First-principles data

PBE0-D3(BJ) predicts that the gas-phase reaction W(NtBu)2(OMe)2 → W(NtBu)2(OMe) + OMe has a W-O internuclear distance to the outgoing ligand in the undissociated reactant of 1.887 Å, a total WMBO to the leaving ligand of 0.83, a reciprocal of the compliance constant of the bond that breaks of 400 N/m, a q$_{Bader}$(leaving ligand) in the reactant of -0.58 e and an electronic dissociation energy to frozen fragments of 445 kJ mol⁻¹.

r2SCAN with HSE06 band edges predicts that indium-site scandium in Ga1 In1 O4 Zn1 (space group R3m, no. 160) (Δμ$_{i}$ = 0 for all elements, relative to the elemental phases) (remark: not checked against measurements) has a formation energy with the Fermi level at midgap of -4.68 eV and a most stable charge state with the Fermi level at midgap of 0.00 e.

RPBE ΔSCF on r2SCAN+rVV10 geometries predicts that a C atom (in C2H5; bonded to 2 H and C, and to Si of the surface) of reacted GaEt3 (split into C4H10Ga (on Si and Ti) and C2H5 (on Si and Ti)) on bare C54-TiSi2(001) (coverage 0.64 per nm²) (remark: not checked against measurements; the thin slab distorts; the surface is metastable, as it has a lower form; other products may be lower) has a core-level C 1s binding-energy shift (relative to C bonded to 2 H, C and Ga in gaseous GaEt3, after adding the adsorbate-free surface's work function) of -1.52 eV.

ωB97M-V//ωB97X-D3(BJ) gives the gas-phase dissociative ionization e⁻ + GaCl2(StBu) → GaCl2⁺ + StBu + 2 e⁻ (remark: not checked against measurements) a thermochemical onset at 0 K of 11.45 eV.

r2SCAN+rVV10 predicts that single Zn atom on free-standing monolayer 1H-MoS$_{2}$ with one S of the top layer substituted by O (remark: not checked against measurements) has a penetration barrier from above, relative to the landing site of 5.20 eV and an activation energy for passing through the sheet from below, starting from the landing site of 4.99 eV.

r2SCAN ΔSCF gives a Hf atom (bonded to 5 O at 2.02 to 2.81 Å and 1 N at 2.15 Å; 2.3 Å into the amorphous HfO2 from the electrode's outer plane) in a stack of TaN(001)/a-HfO$_{2}$/TaN(001) stack (remark: atoms' shifts narrowly missed their lab check; one small model of the interface; a final state screened by an electron from the metal, up to 1 eV under the poorly screened one; the oxide's binding energies are probably too high) an offset of the solid's Fermi-referenced Hf 4f binding energy from the vacuum-referenced Hf 4f ionization energy of gaseous HfF$_{4}$ of -9.06 eV.

r2SCAN+rVV10 gives the reaction [C4H10O3P]H* + Ru(EtCp)2 → [C4H10O3P]Ru(EtCp)* + EtCpH (Ru(EtCp)2 = bis(ethylcyclopentadienyl)ruthenium) at a full inhibitor layer of butylphosphonic acid (bound by BuPO3H2 + OH* → PC4H10O3* + H2O; 4.5 per nm²) on hydroxylated monoclinic ZrO$_{2}$(-111) with 4.5 bridging OH nm⁻² (supercell area of 1.33 nm²) (remark: the reference layer relaxed to a lower form) a Bader charge of the reacting O atom at the transition state of -1.42 e, a Bader charge of the reacting H atom at the transition state of 0.45 e, a Bader charge of the reacting Ru atom at the transition state of 0.77 e and a Bader charge of the reacting C atom at the transition state of -0.19 e.

a collision-limit estimate on ωB97M-V//PBE0-D3(BJ) gives the gas-phase reaction As(NiPr2)3 → As(NiPr2)2 + NiPr2 (remark: not checked against measurements) a maximum possible log10 k∞ at 200 °C, k∞ in s⁻¹ of -0.6, a maximum possible log10 k∞ at 300 °C, k∞ in s⁻¹ of 3.3 and a maximum possible log10 k∞ at 400 °C, k∞ in s⁻¹ of 6.0.

RPBE//r2SCAN+rVV10 predicts that the reaction H* + H* → H2(g) (recombinative desorption) at the two atoms of one dimer (Ge-H and Ge-H) on otherwise adsorbate-free Si$_{0.75}$Ge$_{0.25}$(001) 2×1 surface, epitaxially strained to Si (−1.0%) (surface supercell of 2.36 nm²) (remark: r2SCAN+rVV10 missed its lab check on barriers; a higher saddle may lie on the way; one random arrangement of the alloy; other bonds change too; the surface rearranged as it relaxed) has a barrier height of 1.78 eV and an E$_{b}$,rev referenced to the adsorbed products of 1.01 eV.

scalar-relativistic r2SCAN predicts that an isolated neutral F–Co atom pair (lowest-lying state found, classical elastic scattering, repulsive part of the interaction, vs. relative kinetic energy) (remark: not checked against measurements) has a momentum-transport cross section for collisions at 100 eV of 2.21 Å², a momentum-transport cross section for collisions at 300 eV of 1.26 Å², a momentum-transport cross section for collisions at 1000 eV of 0.624 Å² and a momentum-transport cross section for collisions at 3000 eV of 0.283 Å².

BEEF-vdW on rescaled rev-vdW-DF2 geometries gives an interstitial hydrogen impurity just beneath the (111) face of copper (most favorable subsurface site in the 2.15–4.3 Å depth range for the most weakly adsorbed atom at a coverage of 9.9 H atoms per nm² (5 per supercell), the rest left on the surface) (remark: the same calculation in rev-vdW-DF2 missed its lab check on pure metals) a ΔE vs. H(ads) of 0.58 eV.

RPBE gives the Σ7 (21-30)[0001] symmetric tilt grain boundary in hcp Zr (remark: not checked against measurements; a lower structure may exist; the work of separation may be too high; may not be converged; may depend on the cell's size) an interfacial work of separation of 2.76 J/m².